Computed values

Pd3PtAl3Ge (R3) was studied in r2SCAN meta-GGA, where its resistivity times mean free path along worst axis equals 20.2 ×10⁻¹⁶ Ω m². Within r2SCAN meta-GGA, CrFeB (C2/m) is found to have a resistivity times mean free path along worst axis of 21.9 ×10⁻¹⁶ Ω m².